Calculations on F_O-N_O in sinoite (Si2N2O) (charge +1, spin 1/2, about Cs symmetry, nucleus: N with 2 Si at 1.70 Å, part of the defect and with the most spin) with PBEsol on HSE06 geometries yield a ¹⁴N isotropic hyperfine coupling constant of 19.0 MHz, a nitrogen-14 anisotropic hyperfine parameter (A∥ − a)/2 of 32.3 MHz, a CQ(¹⁴N) of 4.47 MHz and a spin-up minus spin-down electron count in the atom's Voronoi cell of 0.707 electrons.
Calculations on W on Ga's site in wurtzite GaN [P63mc] (charge +2, spin 1/2, about Cs symmetry, nucleus: N with 1 W at 1.93 Å and 3 Ga at 2.01 to 2.03 Å, 1.93 Å from the atom with the most spin) with PBEsol on HSE06 geometries yield a ¹⁴N isotropic hyperfine coupling constant of -2.17 MHz, a nitrogen-14 anisotropic hyperfine parameter (A∥ − a)/2 of 2.00 MHz, a CQ(¹⁴N) of 0.69 MHz and a spin-up minus spin-down electron count in the atom's Voronoi cell of 0.050 electrons.
Calculations on N_O-H_i in polar orthorhombic HfO2 [#29] (charge -1, spin 1/2, on the O site with 3 Hf at a mean 2.10 Å, about C1 symmetry, nucleus: N with 1 H at 1.02 Å and 3 Hf at 2.09 to 2.24 Å, part of the defect, 3.46 Å from the atom with the most spin) with r2SCAN on HSE06 geometries (remark: this charge is never the stable one; the electron may be partly the host's own; in a test radical the isotropic part was over 25% off the all-electron value) yield a ¹⁴N isotropic hyperfine coupling constant of -0.08 MHz and a nitrogen-14 anisotropic hyperfine parameter (A∥ − a)/2 of 0.13 MHz.
Calculations on Ni on Al's site in wurtzite AlN [P63mc] (charge 0, spin 3/2, about C3v symmetry, nucleus: N with 4 Al at 1.89 to 1.90 Å, 4.78 Å from the atom with the most spin, mean of 9 alike) with r2SCAN on HSE06 geometries (remark: in a test radical the isotropic part was over 25% off the all-electron value) yield a ¹⁴N isotropic hyperfine coupling constant of 0.60 MHz and a nitrogen-14 anisotropic hyperfine parameter (A∥ − a)/2 of 0.24 MHz.
Calculations on N_O-Li_i in monoclinic Ga2O3 (charge +1, spin 1/2, on the O site with 3 Ga at a mean 1.87 Å, about C1 symmetry, nucleus: N with 3 Ga at 1.89 to 1.95 Å, part of the defect and with the most spin) with DD-PBE0 on HSE06 geometries yield a ¹⁴N isotropic hyperfine coupling constant of 35.0 MHz, a nitrogen-14 anisotropic hyperfine parameter (A∥ − a)/2 of 41.6 MHz, a CQ(¹⁴N) of 4.25 MHz and a spin-up minus spin-down electron count in the atom's Voronoi cell of 0.892 electrons.
With DD-PBE0 on HSE06 geometries, we obtain for Pb_Si in beta-Si3N4 (charge -1, spin 1/2, about Cs symmetry, nucleus: N with 2 Si at 1.65 to 1.66 Å and 1 Pb at 2.15 Å, 2.15 Å from the atom with the most spin, mean of 2 alike) (remark: this charge is never the stable one) a ¹⁴N isotropic hyperfine coupling constant of 65.0 MHz, a nitrogen-14 anisotropic hyperfine parameter (A∥ − a)/2 of 9.49 MHz, a CQ(¹⁴N) of -1.83 MHz and a spin-up minus spin-down electron count in the atom's Voronoi cell of 0.184 electrons.
Calculations on Ga_In-N_O in bixbyite In2O3 (charge +3, spin 1, on the In site with 6 O at a mean 2.19 Å, about C1 symmetry, nucleus: N with 1 O at 1.25 Å and 1 Ga at 2.06 Å, part of the defect and with the most spin) with r2SCAN on HSE06 geometries (remark: the ground state is unsure; in a test radical the isotropic part was over 25% off the all-electron value) yield a ¹⁴N isotropic hyperfine coupling constant of 34.2 MHz and a nitrogen-14 anisotropic hyperfine parameter (A∥ − a)/2 of -16.2 MHz.
With DD-PBE0 on HSE06 geometries, we obtain for N on O's site next to N on O's site in monoclinic ZrO2 [P21/c] (charge -1, spin 1/2, on the O site with 4 Zr at a mean 2.21 Å and the O site with 4 Zr at a mean 2.21 Å, about Ci symmetry, nucleus: N with 4 Zr at 2.12 to 2.27 Å, part of the defect and with the most spin, mean of 2 alike) (remark: this charge is never the stable one) a ¹⁴N isotropic hyperfine coupling constant of 15.5 MHz, a nitrogen-14 anisotropic hyperfine parameter (A∥ − a)/2 of 20.2 MHz, a CQ(¹⁴N) of 3.64 MHz and a spin-up minus spin-down electron count in the atom's Voronoi cell of 0.424 electrons.
With DD-PBE0 on HSE06 geometries, we obtain for Mg_C-N_C in cubic diamond (C) (charge +1, spin 1, about C3v symmetry, nucleus: N with 3 C at 1.49 Å and 1 Mg at 1.80 Å, part of the defect, 3.02 Å from the atom with the most spin) a ¹⁴N isotropic hyperfine coupling constant of -1.55 MHz, a nitrogen-14 anisotropic hyperfine parameter (A∥ − a)/2 of -0.01 MHz, a CQ(¹⁴N) of -6.88 MHz and a spin-up minus spin-down electron count in the atom's Voronoi cell of 0.001 electrons.
With DD-PBE0 on HSE06 geometries, we obtain for N_O-Zr_Si in alpha-quartz SiO2 [#154] (charge +2, spin 1/2, about C1 symmetry, nucleus: N with 1 O at 1.32 Å, 1 Si at 1.79 Å and 1 Zr at 2.17 Å, part of the defect and with the most spin) a ¹⁴N isotropic hyperfine coupling constant of 37.8 MHz, a nitrogen-14 anisotropic hyperfine parameter (A∥ − a)/2 of 33.4 MHz, a CQ(¹⁴N) of -5.73 MHz and a spin-up minus spin-down electron count in the atom's Voronoi cell of 0.649 electrons.
Calculations on C_B-Va_N in hexagonal BN (at the measured lattice, charge +1, spin 1/2, about C2v symmetry, nucleus: N with 3 B at 1.42 to 1.45 Å, 4.03 Å from the atom with the most spin, mean of 2 alike) with r2SCAN on HSE06 geometries (remark: in a test radical the isotropic part was over 25% off the all-electron value) yield a ¹⁴N isotropic hyperfine coupling constant of 11.7 MHz and a nitrogen-14 anisotropic hyperfine parameter (A∥ − a)/2 of 1.60 MHz.
Calculations on N_P-P_In in zinc-blende InP [#216] (charge +1, spin 1/2, about C3v symmetry, nucleus: N with 3 In at 2.21 Å, part of the defect and with the most spin) with PBEsol on HSE06 geometries (remark: this charge is never the stable one) yield a ¹⁴N isotropic hyperfine coupling constant of 23.7 MHz, a nitrogen-14 anisotropic hyperfine parameter (A∥ − a)/2 of 28.5 MHz, a CQ(¹⁴N) of 1.24 MHz and a spin-up minus spin-down electron count in the atom's Voronoi cell of 0.664 electrons.
With PBEsol on HSE06 geometries, we obtain for Li_Mg-N_O in cubic MgO [#225] (charge +1, spin 1/2, about C1 symmetry, nucleus: N with 1 O at 1.44 Å, 1 Li at 1.90 Å and 3 Mg at 2.01 to 2.32 Å, part of the defect and with the most spin) (remark: this charge is never the stable one) a ¹⁴N isotropic hyperfine coupling constant of 16.1 MHz, a nitrogen-14 anisotropic hyperfine parameter (A∥ − a)/2 of 33.1 MHz, a CQ(¹⁴N) of -8.11 MHz and a spin-up minus spin-down electron count in the atom's Voronoi cell of 0.646 electrons.
Calculations on N_O-Ti_Hf in HfZrO4 [#7] (polar orthorhombic phase, Hf and Zr in alternate (001) planes, charge 0, spin 1/2, on the O site with 2 Hf and 1 Zr at a mean 2.11 Å, about C1 symmetry, nucleus: N with 1 Ti at 1.94 Å, 1 Hf at 2.26 Å and 1 Zr at 2.29 Å, part of the defect and with the most spin) with PBEsol on HSE06 geometries (remark: this charge is never the stable one) yield a ¹⁴N isotropic hyperfine coupling constant of 15.6 MHz, a nitrogen-14 anisotropic hyperfine parameter (A∥ − a)/2 of 32.3 MHz, a CQ(¹⁴N) of 5.12 MHz and a spin-up minus spin-down electron count in the atom's Voronoi cell of 0.744 electrons.
Calculations on N_i in monoclinic InGaZnO4 [#10] (Ga and Zn ordered in rows, charge 0, spin 1/2, about Cs symmetry, nucleus: N with 1 O at 1.34 Å, 1 Ga at 1.91 Å and 1 In at 2.18 Å, part of the defect and with the most spin) with PBEsol on HSE06 geometries yield a ¹⁴N isotropic hyperfine coupling constant of 19.0 MHz, a nitrogen-14 anisotropic hyperfine parameter (A∥ − a)/2 of 34.5 MHz, a CQ(¹⁴N) of -4.47 MHz and a spin-up minus spin-down electron count in the atom's Voronoi cell of 0.686 electrons.